Simulation summary

Within r2SCAN+U, In2VF4 (space group I4/mmm) is found to have a calculated band gap of 0.7 eV.

Ba2YCu2CoO7 (space group Pmmm) was studied in r2SCAN+U, where its electrons per atom (filled shells, Ba 5p) equals 5.9, its band centre from the valence band top (filled shells, Ba 5p) equals -11.06 eV, its electrons per atom (filled shells, Y 4d) equals 1.2, its band centre from the valence band top (filled shells, Y 4d) equals -3.28 eV, its electrons per atom (filled shells, Cu 3d) equals 9.2 and its band centre from the valence band top (filled shells, Cu 3d) equals -3.79 eV.